DFT results

Task: estimate the r2SCAN with HSE06's shift result for amorphous Al77La18Si5 oxide (remark: a learned potential made the glass).
Answer: refractive index at 633 nm 1.730

Q: What does r2SCAN with HSE06's shift give for a-SiB2C2.333N1.333 (density 2.586 g/cm³) (remark: a learned potential made the glass; this method failed a lab check: refractive index)?
A: The refractive index at 633 nm is 2.753.

Task: estimate the r2SCAN with HSE06's shift result for amorphous B35H35C30 at 1.384 g/cm³ (remark: a learned potential made the glass; this method failed a lab check: refractive index).
Answer: refractive index at 633 nm 2.165

Q: What does r2SCAN with HSE06's shift give for a-BCN:H (25 at.% B, 12 at.% C, 21 at.% N and 42 at.% H, density 1.959 g/cm³) (remark: a learned potential made the glass; this method failed a lab check: refractive index)?
A: The refractive index at 633 nm is 1.983.